Simulation summary

Within r2SCAN, the (100) surface of PbW2Re2O12 (Fmmm) is found to have a vacuum work function of 5.3 eV.